| compound | symmetry | system | functional | minimum P–Ta interatomic distance in charge state -1 [Å] | distance of the P atom from the lattice site, charge -1 [Å] |
|---|---|---|---|---|---|
| B-Ta2O5 | C2/c | P on O's site, on the 8f site with 2 Ta neighbours at a mean 1.92 Å | DD-RSH-CAM | 2.23 | 0.86 |